Calculated properties

| Formula | Symmetry | Method | Remark | Mixing energy relative to TiCrC2 and TiWC2 in the R-3m structure [meV per atom] |
|---|---|---|---|---|
| Ti2CrWC4 | R-3m | r²SCAN | doubtful: it includes the strain energy of another functional's geometry | 8.348 |